- Cu3Au-type HfRh3, P = 12 GPa: RPBE near-Fermi-level density of states (DOS, window half-width ≈ 0.2 eV) 0.872 states/eV per atom, mean magnitude of the group velocity on the Fermi surface 4.340 10⁵ m/s
- ordered PtGe0.5Si0.5 (#31), under biaxial strain of +3% in the (001) plane: DFT-PBEsol near-Fermi-level density of states (DOS, window half-width ≈ 0.2 eV) 0.268 states/eV per atom
- Al2GaSiSr (#164), uniaxial strain ε = -1% along [1-100]: r²SCAN+SOC near-Fermi-level density of states (DOS, window half-width ≈ 0.2 eV) 0.282 states/eV per atom
- Ge4NiPdPt2 (#6): DFT-PBE near-Fermi-level density of states (DOS, window half-width ≈ 0.2 eV) 0.310 states/eV per atom
- CN4Zr5 (#12), +1.6% (100) biaxial strain, out-of-plane dimension fixed: DFT-r2SCAN near-Fermi-level density of states (DOS, window half-width ≈ 0.2 eV) 0.297 states/eV per atom, elastic strain energy 11.28 meV/atom, mean in-plane stress σ∥ (positive = tensile) 9.121 GPa
- NbNiAl2 (I-4m2): DFT-PBE near-Fermi-level density of states (DOS, window half-width ≈ 0.2 eV) 0.870 states/eV per atom, mean magnitude of the group velocity on the Fermi surface 2.973 10⁵ m/s
- ordered Ta0.5Nb0.5SSe, nanosheet, under an in-plane biaxial strain of +0.8%: DFT-PBE near-Fermi-level density of states (DOS, window half-width ≈ 0.2 eV) 0.522 states/eV per atom
- Ru2GeSi (P4/mmm), at 8 GPa: LDA (VWN) (remark: doubtful) near-Fermi-level density of states (DOS, window half-width ≈ 0.2 eV) 0.144 states/eV per atom
- CePtIn (P-62m), +1% biaxial strain in the (0001) plane: DFT-PBE near-Fermi-level density of states (DOS, window half-width ≈ 0.2 eV) 1.366 states/eV per atom
- CuBiSe2 (R3m): PBE+D3(BJ) near-Fermi-level density of states (DOS, window half-width ≈ 0.2 eV) 0.326 states/eV per atom, mean magnitude of the group velocity on the Fermi surface 3.192 10⁵ m/s
- Sn4ZrGe5 (R3m): DFT-PBEsol near-Fermi-level density of states (DOS, window half-width ≈ 0.2 eV) 0.223 states/eV per atom
- CoNiPdSi6 (#44), uniaxial strain ε = -1.6% along [010]: SCAN near-Fermi-level density of states (DOS, window half-width ≈ 0.2 eV) 0.142 states/eV per atom
- Fe2Si2Y (#139), +2% (001) biaxial strain, out-of-plane dimension fixed: DFT-PBEsol near-Fermi-level density of states (DOS, window half-width ≈ 0.2 eV) 0.880 states/eV per atom, mean in-plane stress σ∥ (positive = tensile) 6.555 GPa
- Cu2NbNi (#216): DFT-r2SCAN near-Fermi-level density of states (DOS, window half-width ≈ 0.2 eV) 0.876 states/eV per atom, mean magnitude of the group velocity on the Fermi surface 2.670 10⁵ m/s
- hexagonal close-packed Ti: PBE+SOC near-Fermi-level density of states (DOS, window half-width ≈ 0.2 eV) 1.100 states/eV per atom, mean magnitude of the group velocity on the Fermi surface 2.676 10⁵ m/s
- FeSi2 (#123), uniaxial strain ε = +0.75% along [100]: LAK near-Fermi-level density of states (DOS, window half-width ≈ 0.2 eV) 0.317 states/eV per atom, mean magnitude of the group velocity on the Fermi surface 2.681 10⁵ m/s, elastic strain energy 0.695 meV/atom, axial stress under uniaxial loading (tensile positive) 2.576 GPa
- ordered FeCo2In0.5Al0.5 (#166), under biaxial strain of +3.6% in the (0001) plane: DFT-PBE (remark: doubtful) near-Fermi-level density of states (DOS, window half-width ≈ 0.2 eV) 0.357 states/eV per atom, spin polarisation near the Fermi level 22.13 %
- LaNi2Si2 (#139): rev-vdW-DF2 near-Fermi-level density of states (DOS, window half-width ≈ 0.2 eV) 0.796 states/eV per atom
- CCa2Sb2Y2 (#187), lattice fixed to that of Ca2Y2CAs2: DFT-r2SCAN (remark: doubtful) near-Fermi-level density of states (DOS, window half-width ≈ 0.2 eV) 0.048 states/eV per atom
- LaOs3Pb2 (P6/mmm): RPBE near-Fermi-level density of states (DOS, window half-width ≈ 0.2 eV) 1.240 states/eV per atom, spin polarisation near the Fermi level -6.33 %, largest atomic spin magnetic moment 0.198 μ_B
- CaF2-type NiSi2, under biaxial strain of -1% in the (001) plane: DFT-PBEsol near-Fermi-level density of states (DOS, window half-width ≈ 0.2 eV) 0.296 states/eV per atom, mean magnitude of the group velocity on the Fermi surface 6.511 10⁵ m/s, elastic strain energy 0.899 meV/atom, mean in-plane stress σ∥ (positive = tensile) -1.238 GPa
- C3Ge2Si5 (#44), under biaxial strain of +2% in the (001) plane: SCAN near-Fermi-level density of states (DOS, window half-width ≈ 0.2 eV) 0.086 states/eV per atom
- C3GeSn4 (#160): rev-vdW-DF2 near-Fermi-level density of states (DOS, window half-width ≈ 0.2 eV) 0.228 states/eV per atom
- NbSi6TaTi (#3): DFT-r2SCAN near-Fermi-level density of states (DOS, window half-width ≈ 0.2 eV) 0.239 states/eV per atom